hexagonal ThGa$_{2}$ (P6/mmm, no. 191); DFT (r2SCAN); Im ε$_{inter}$ at ħω = 0.5 eV: 52; Im ε$_{inter}$ at ħω = 0.75 eV: 40; Im ε$_{inter}$ at ħω = 1 eV: 33; Im ε$_{inter}$ at ħω = 1.25 eV: 31; Im ε$_{inter}$ at ħω = 1.5 eV: 37; Im ε$_{inter}$ at ħω = 2 eV: 21
La2YCu2Ga2 (R-3m); DFT (r2SCAN); Im ε$_{inter}$ at ħω = 0.5 eV: 61; Im ε$_{inter}$ at ħω = 0.75 eV: 48; Im ε$_{inter}$ at ħω = 1 eV: 41; Im ε$_{inter}$ at ħω = 1.25 eV: 33; Im ε$_{inter}$ at ħω = 1.5 eV: 40; Im ε$_{inter}$ at ħω = 2 eV: 21
hexagonal LaIr$_{2}$Al$_{3}$ (P6/mmm, no. 191); DFT (r2SCAN); Im ε$_{inter}$ at ħω = 3 eV: 6.8; Im ε$_{inter}$ at ħω = 5 eV: 9.3
tetragonal NbFe$_{4}$P$_{2}$ (P4$_{2}$/mnm, no. 136); DFT (r2SCAN); Im ε$_{inter}$ at ħω = 0.5 eV: 88; Im ε$_{inter}$ at ħω = 0.75 eV: 54; Im ε$_{inter}$ at ħω = 1 eV: 33; Im ε$_{inter}$ at ħω = 1.25 eV: 30; Im ε$_{inter}$ at ħω = 1.5 eV: 29; Im ε$_{inter}$ at ħω = 2 eV: 23
orthorhombic Ta$_{3}$Nb$_{2}$Ir (Cmmm, no. 65); DFT (r2SCAN); Im ε$_{inter}$ at ħω = 0.5 eV: 86; Im ε$_{inter}$ at ħω = 0.75 eV: 69; Im ε$_{inter}$ at ħω = 1 eV: 54; Im ε$_{inter}$ at ħω = 1.25 eV: 42; Im ε$_{inter}$ at ħω = 1.5 eV: 36; Im ε$_{inter}$ at ħω = 2 eV: 27
Sc3Ag2Ga (P4/mmm); DFT (r2SCAN); Im ε$_{inter}$ at ħω = 3 eV: 9.2; Im ε$_{inter}$ at ħω = 5 eV: 7.9
Ti2Ni9Ga (P4/mmm); DFT (r2SCAN); Im ε$_{inter}$ at ħω = 3 eV: 18; Im ε$_{inter}$ at ħω = 5 eV: 7.2
trigonal La$_{2}$ScP$_{3}$ (P$\bar{3}$m1, no. 164); DFT (r2SCAN); Im ε$_{inter}$ at ħω = 0.5 eV: 3.5; Im ε$_{inter}$ at ħω = 0.75 eV: 10; Im ε$_{inter}$ at ħω = 1 eV: 11; Im ε$_{inter}$ at ħω = 1.25 eV: 9.9; Im ε$_{inter}$ at ħω = 1.5 eV: 10; Im ε$_{inter}$ at ħω = 2 eV: 9.5
tetragonal CaAu$_{2}$InAl (P4/nmm, no. 129); DFT (r2SCAN); Im ε$_{inter}$ at ħω = 0.5 eV: 110; Im ε$_{inter}$ at ħω = 0.75 eV: 57; Im ε$_{inter}$ at ħω = 1 eV: 32; Im ε$_{inter}$ at ħω = 1.25 eV: 23; Im ε$_{inter}$ at ħω = 1.5 eV: 19; Im ε$_{inter}$ at ħω = 2 eV: 17
tetragonal LaCuAgSi$_{2}$ (I$\bar{4}$m2, no. 119); DFT (r2SCAN); Im ε$_{inter}$ at ħω = 3 eV: 14; Im ε$_{inter}$ at ħω = 5 eV: 8.9
hexagonal YCu$_{2}$Ga$_{3}$ (P6/mmm, no. 191); DFT (r2SCAN); Im ε$_{inter}$ at ħω = 0.5 eV: 25; Im ε$_{inter}$ at ħω = 0.75 eV: 18; Im ε$_{inter}$ at ħω = 1 eV: 20; Im ε$_{inter}$ at ħω = 1.25 eV: 27; Im ε$_{inter}$ at ħω = 1.5 eV: 32; Im ε$_{inter}$ at ħω = 2 eV: 33
cubic VCrCoGa (F$\bar{4}$3m, no. 216); DFT (r2SCAN); Im ε$_{inter}$ at ħω = 3 eV: 20; Im ε$_{inter}$ at ħω = 5 eV: 7.5
tetragonal Ti$_{3}$Rh$_{2}$ (P4/mmm, no. 123); DFT (r2SCAN); Im ε$_{inter}$ at ħω = 0.5 eV: 94; Im ε$_{inter}$ at ħω = 0.75 eV: 58; Im ε$_{inter}$ at ħω = 1 eV: 38; Im ε$_{inter}$ at ħω = 1.25 eV: 25; Im ε$_{inter}$ at ħω = 1.5 eV: 21; Im ε$_{inter}$ at ħω = 2 eV: 15
Yb3Ge8 (P-1); DFT (r2SCAN); Im ε$_{inter}$ at ħω = 3 eV: 23; Im ε$_{inter}$ at ħω = 5 eV: 9.1
CeMn2Si2 (I4/mmm); DFT (r2SCAN); Im ε$_{inter}$ at ħω = 3 eV: 13; Im ε$_{inter}$ at ħω = 5 eV: 11
TaGaAl (Cmcm); DFT (r2SCAN); Im ε$_{inter}$ at ħω = 3 eV: 19; Im ε$_{inter}$ at ħω = 5 eV: 19
tetragonal Ca$_{2}$TiRh$_{5}$B$_{2}$ (P4/mbm, no. 127); DFT (r2SCAN); Im ε$_{inter}$ at ħω = 3 eV: 14; Im ε$_{inter}$ at ħω = 5 eV: 8.1
Sc6Ni2In (Immm); DFT (r2SCAN); Im ε$_{inter}$ at ħω = 3 eV: 12; Im ε$_{inter}$ at ħω = 5 eV: 6.3
CuZn5 (Pmma); DFT (r2SCAN); Im ε$_{inter}$ at ħω = 3 eV: 20; Im ε$_{inter}$ at ħω = 5 eV: 3.5
hexagonal Zr$_{3}$Ta$_{2}$Ga$_{3}$ (P6$_{3}$/mcm, no. 193); DFT (r2SCAN); Im ε$_{inter}$ at ħω = 0.5 eV: 35; Im ε$_{inter}$ at ħω = 0.75 eV: 28; Im ε$_{inter}$ at ħω = 1 eV: 28; Im ε$_{inter}$ at ħω = 1.25 eV: 26; Im ε$_{inter}$ at ħω = 1.5 eV: 26; Im ε$_{inter}$ at ħω = 2 eV: 26
CaCo2PtSi2 (Imma); DFT (r2SCAN); Im ε$_{inter}$ at ħω = 3 eV: 10; Im ε$_{inter}$ at ħω = 5 eV: 6.9
orthorhombic SrLa$_{5}$Ag$_{6}$ (Cmmm, no. 65); DFT (r2SCAN); Im ε$_{inter}$ at ħω = 3 eV: 7.0; Im ε$_{inter}$ at ħω = 5 eV: 7.9
Sc2Co3Pt (P63/mmc); DFT (r2SCAN); Im ε$_{inter}$ at ħω = 0.5 eV: 80; Im ε$_{inter}$ at ħω = 0.75 eV: 54; Im ε$_{inter}$ at ħω = 1 eV: 45; Im ε$_{inter}$ at ħω = 1.25 eV: 31; Im ε$_{inter}$ at ħω = 1.5 eV: 28; Im ε$_{inter}$ at ħω = 2 eV: 24
tetragonal La$_{3}$Ga$_{4}$Cl (I4/mcm, no. 140); DFT (r2SCAN); Im ε$_{inter}$ at ħω = 0.5 eV: 34; Im ε$_{inter}$ at ħω = 0.75 eV: 24; Im ε$_{inter}$ at ħω = 1 eV: 21; Im ε$_{inter}$ at ħω = 1.25 eV: 24; Im ε$_{inter}$ at ħω = 1.5 eV: 22; Im ε$_{inter}$ at ħω = 2 eV: 20